Computed values

According to DFT (r2SCAN), Eu2MgWO6 (I4/m) has a computed VBM–CBM gap of 0.25 eV.